Simulation summary

r2SCAN+SOC gives electrons in the conduction band of Pb5Zr4TiO15 (PZT 80/20) in Cm a highest power factor over relaxation time (300 K) of 5.7 ×10¹⁰ W/(m K² s), a highest power factor over relaxation time (600 K) of 13 ×10¹⁰ W/(m K² s) and a highest power factor over relaxation time (900 K) of 17 ×10¹⁰ W/(m K² s).

HSE06+SOC predicts that electrons in the conduction band of CuScOSe in P4/nmm has a highest power factor over relaxation time (300 K) of 24 ×10¹⁰ W/(m K² s), a highest power factor over relaxation time (600 K) of 56 ×10¹⁰ W/(m K² s) and a highest power factor over relaxation time (900 K) of 79 ×10¹⁰ W/(m K² s).

HSE06+SOC predicts that mobile holes (h⁺) in Lu2O2(O2) in C2/m has a highest power factor over relaxation time (300 K) of 10 ×10¹⁰ W/(m K² s), a highest power factor over relaxation time (600 K) of 34 ×10¹⁰ W/(m K² s) and a highest power factor over relaxation time (900 K) of 51 ×10¹⁰ W/(m K² s).

HSE06+SOC predicts that electrons in the conduction band of tetradymite-type Sb2Te2Se has a highest power factor over relaxation time (with a coefficient of at least 100 microvolt per K, 600 K) of 12 ×10¹⁰ W/(m K² s).

r2SCAN+SOC predicts that electrons in the conduction band of Bi4In2S9 in P-3c1 (remark: The undoped crystal's own electrons and holes change the coefficient by 10 μV/K or more up to 10¹⁹ per cm³ at 900 K, and the second set's often at heavier doping and lower temperature too. Those values hang on the gap, and on giving electrons and holes the same relaxation time. r2SCAN usually makes a gap too narrow. HSE06 gives these bands a gap of 0.86 eV) has a highest power factor over relaxation time (300 K) of 5.3 ×10¹⁰ W/(m K² s), a highest power factor over relaxation time (600 K) of 11 ×10¹⁰ W/(m K² s) and a highest power factor over relaxation time (900 K) of 16 ×10¹⁰ W/(m K² s).

r2SCAN+SOC gives holes in TlBa2(OH)7 in C2/c (remark: The holes are so heavy that they may hop rather than move in bands, which the calculation assumes) a highest power factor over relaxation time (300 K) of 6.6 ×10¹⁰ W/(m K² s), a highest power factor over relaxation time (600 K) of 6.3 ×10¹⁰ W/(m K² s) and a highest power factor over relaxation time (900 K) of 5.7 ×10¹⁰ W/(m K² s).

r2SCAN+SOC predicts that mobile holes (h⁺) in Ca3P2 (tricalcium diphosphide) in C2/m has a highest power factor over relaxation time (600 K) of 15 ×10¹⁰ W/(m K² s) and a highest power factor over relaxation time (900 K) of 19 ×10¹⁰ W/(m K² s).

r2SCAN+SOC predicts that mobile holes (h⁺) in K2C2O4·H2O in C2/c (remark: The holes are so heavy that they may hop rather than move in bands, which the calculation assumes) has a highest power factor over relaxation time (900 K) of 5.6 ×10¹⁰ W/(m K² s).

r2SCAN+SOC gives mobile holes (h⁺) in 6H-perovskite Ba3CaSb2O9 (remark: The holes are so heavy that they may hop rather than move in bands, which the calculation assumes) a highest power factor over relaxation time (900 K) of 16 ×10¹⁰ W/(m K² s).

HSE06+SOC gives holes in Zn2Ni3O8 in C2/m a highest power factor over relaxation time (300 K) of 16 ×10¹⁰ W/(m K² s), a highest power factor over relaxation time (600 K) of 26 ×10¹⁰ W/(m K² s) and a highest power factor over relaxation time (900 K) of 27 ×10¹⁰ W/(m K² s).

r2SCAN+SOC predicts that mobile holes (h⁺) in Mo2Se3S in P-6m2 (remark: The undoped crystal's own electrons and holes change the coefficient by 10 μV/K or more up to 10¹⁹ per cm³ at 600 K and up to 10¹⁹ at 900 K, and the second set's often at heavier doping and lower temperature too. Those values, of which some even have their sign reversed, hang on the gap, and on giving electrons and holes the same relaxation time. r2SCAN usually makes a gap too narrow) has a highest power factor over relaxation time (300 K) of 5.9 ×10¹⁰ W/(m K² s), a highest power factor over relaxation time (600 K) of 20 ×10¹⁰ W/(m K² s) and a highest power factor over relaxation time (900 K) of 37 ×10¹⁰ W/(m K² s).

r2SCAN+SOC predicts that electrons in the conduction band of C2H3KN8O2 in P-1 has a highest power factor over relaxation time (900 K) of 8.5 ×10¹⁰ W/(m K² s).

HSE06+SOC gives mobile holes (h⁺) in Mo2TeSe2S in P3m1 a highest power factor over relaxation time (300 K) of 1.7 ×10¹⁰ W/(m K² s), a highest power factor over relaxation time (600 K) of 2.8 ×10¹⁰ W/(m K² s) and a highest power factor over relaxation time (900 K) of 3.1 ×10¹⁰ W/(m K² s).

HSE06+SOC predicts that electrons in the conduction band of HfRh3B in Pm-3m has a highest power factor over relaxation time (with a coefficient of at least 100 microvolt per K, 900 K) of 19 ×10¹⁰ W/(m K² s).

HSE06+SOC gives mobile holes (h⁺) in WMo2Te6 in P3m1 a highest power factor over relaxation time (300 K) of 3.4 ×10¹⁰ W/(m K² s), a highest power factor over relaxation time (600 K) of 11 ×10¹⁰ W/(m K² s) and a highest power factor over relaxation time (900 K) of 20 ×10¹⁰ W/(m K² s).

r2SCAN+SOC gives electrons in the conduction band of ZnS (zinc monosulfide) in P3m1 a highest power factor over relaxation time (300 K) of 1.6 ×10¹⁰ W/(m K² s), a highest power factor over relaxation time (600 K) of 4.7 ×10¹⁰ W/(m K² s) and a highest power factor over relaxation time (900 K) of 8.2 ×10¹⁰ W/(m K² s).

HSE06+SOC gives mobile holes (h⁺) in PdSO3 (palladium(II) sulfite) in P21/m a highest power factor over relaxation time (300 K) of 11 ×10¹⁰ W/(m K² s), a highest power factor over relaxation time (600 K) of 28 ×10¹⁰ W/(m K² s) and a highest power factor over relaxation time (900 K) of 40 ×10¹⁰ W/(m K² s).

r2SCAN+SOC predicts that mobile holes (h⁺) in WSe2 (tungsten(IV) selenide) in P-6m2 (remark: The undoped crystal's own electrons and holes change the coefficient by 10 μV/K or more up to 10¹⁸ per cm³ at 900 K, and the second set's often at heavier doping and lower temperature too. Those values hang on the gap, and on giving electrons and holes the same relaxation time. r2SCAN usually makes a gap too narrow. HSE06 gives these bands a gap of 1.46 eV) has a highest power factor over relaxation time (300 K) of 8.5 ×10¹⁰ W/(m K² s), a highest power factor over relaxation time (600 K) of 21 ×10¹⁰ W/(m K² s) and a highest power factor over relaxation time (900 K) of 34 ×10¹⁰ W/(m K² s).

HSE06+SOC predicts that holes in 6H-CdI2 in P3m1 has a highest power factor over relaxation time (300 K) of 11 ×10¹⁰ W/(m K² s), a highest power factor over relaxation time (600 K) of 27 ×10¹⁰ W/(m K² s) and a highest power factor over relaxation time (900 K) of 40 ×10¹⁰ W/(m K² s).